According to transition-state theory on RPBE with r2SCAN+rVV10's prefactor, a lone Ru adatom on the Pb-alloyed Cu(111) surface, with Pb in 25% of top-layer sites (remark: not checked against measurements; the adatom is metastable, as it's lower once it enters or rearranges the surface; functionals disagree on its spin; the added element's arrangement is assumed; the prefactor is assumed, and may be tenfold off) has a Γex per path for adatom exchange with a surface atom at 25 °C of 3.1e-05 s⁻¹, a Γex per path for adatom exchange with a surface atom at 100 °C of 0.080 s⁻¹, a Γex per path for adatom exchange with a surface atom at 250 °C of 600 s⁻¹ and a Γex per path for adatom exchange with a surface atom at 400 °C of 85000 s⁻¹. According to transition-state theory on r2SCAN+rVV10, a single Co adatom on Cu(1 ML, pseudomorphic)/Mo(110) (remark: not checked against measurements; the adatom is metastable, as it's lower once it enters or rearranges the surface; it's partly embedded in the top layer; the added element's arrangement is assumed; the prefactor is assumed, and may be tenfold off; only a scale, as the barrier is under 3 kT) has a Γex per path for adatom exchange with a surface atom at 25 °C of 5.7e+12 s⁻¹, a Γex per path for adatom exchange with a surface atom at 100 °C of 5.8e+12 s⁻¹, a Γex per path for adatom exchange with a surface atom at 250 °C of 5.8e+12 s⁻¹ and a Γex per path for adatom exchange with a surface atom at 400 °C of 5.9e+12 s⁻¹.